First-principles data

trigonal ZrWMo2N4 (space group #164), (0001) in-plane biaxial strain of +2.4% by PBE => density of states within about 0.2 eV of the Fermi energy 0.423 states/eV per atom, strain energy 21.16 meV per atom, average of the two in-plane principal stresses (tension taken as positive) 13.07 GPa
trigonal MnFe2 (space group #164), (0001) in-plane biaxial strain of -3% by LDA => density of states within about 0.2 eV of the Fermi energy 1.519 states/eV per atom, mean Fermi velocity ⟨vF⟩ 3.170 10⁵ m/s, strain energy 46.02 meV per atom, average of the two in-plane principal stresses (tension taken as positive) -26.41 GPa
L10 PdZn by PBEsol => density of states within about 0.2 eV of the Fermi energy 0.211 states/eV per atom, mean Fermi velocity ⟨vF⟩ 11.49 10⁵ m/s
HfWVC2 (space group R3m) by LDA => density of states within about 0.2 eV of the Fermi energy 0.324 states/eV per atom
B1 zirconium(IV) carbide by PBE => density of states within about 0.2 eV of the Fermi energy 0.154 states/eV per atom, mean Fermi velocity ⟨vF⟩ 5.645 10⁵ m/s, Hill-averaged shear modulus GH 163.5 GPa, modulus of elasticity (Hill average) 394.0 GPa, elastic modulus C11 462.1 GPa, elastic modulus C12 102.6 GPa [experiment: shear modulus 178 GPa (B1, 300 K), Young's modulus 402 GPa, C11 472 GPa (single crystal, 298 K, carbon-deficient, ZrC0.89 to ZrC0.94), C12 100 GPa (rock salt (B1))]
hexagonal TmLa (space group #187) by PBE => density of states within about 0.2 eV of the Fermi energy 4.576 states/eV per atom, mean Fermi velocity ⟨vF⟩ 0.885 10⁵ m/s, spin polarization near the Fermi level -70.04 %, largest on-site spin moment 1.255 Bohr magnetons
orthorhombic HfVSi4 (space group #38) by SCAN => density of states within about 0.2 eV of the Fermi energy 0.551 states/eV per atom
Cu2ZnSnO4 (space group P4mm), at 6 GPa by PBE+D3(BJ) => density of states within about 0.2 eV of the Fermi energy 0.333 states/eV per atom
orthorhombic CaSrRu2O6 (space group #38) by LDA => density of states within about 0.2 eV of the Fermi energy 0.678 states/eV per atom, largest on-site spin moment 0.000 Bohr magnetons
rhombohedral NiAgAl2 (space group #160), (0001) in-plane biaxial strain of +1.5% by r²SCAN => density of states within about 0.2 eV of the Fermi energy 0.474 states/eV per atom, mean Fermi velocity ⟨vF⟩ 5.573 10⁵ m/s
ZrTa3Si4 (space group Pm), +3.6% shear strain between [001] and [010] by PBE => density of states within about 0.2 eV of the Fermi energy 0.475 states/eV per atom
monoclinic PtPdNi2Ge4 (space group #6) by r²SCAN => density of states within about 0.2 eV of the Fermi energy 0.275 states/eV per atom